Simulation summary

1. ZrTa2TiSi2 in Cm, No. 8: r2SCAN mean distance from the Ti site to its 15 nearest neighbours 3.050 Å